Q: What does HSE06 hybrid DFT give for V_Ge-V_Si in zinc-blende GeSi (F-43m) (ordered alloy, ground-state structure in each charge state) (remark: the spin is unsure; it may have changed its form; a charge isn't stable at this strain; not checked against measurements)?
A: The thermodynamic transition level -1/-2 above the valence band edge for -2% biaxial strain on (001), in the most stable defect orientation is 0.998 eV.

Q: What does HSE06 hybrid DFT give for a vacancy of B next to interstitial H in BN (F-43m) (in its lowest form at each charge) (remark: it may have changed its form; not checked against measurements)?
A: The thermodynamic transition level -1/-2 above the valence band edge for -2% biaxial strain on (001), in the most stable defect orientation is 2.577 eV.

Q: What does HSE06 hybrid DFT give for V_Al in cubic AlAs (most stable configuration of each charge state) (remark: the spin is unsure; it may have changed its form; not checked against measurements)?
A: The thermodynamic transition level 0/-1 above the valence band edge for -2% biaxial strain on (001), in the most stable defect orientation is 0.554 eV.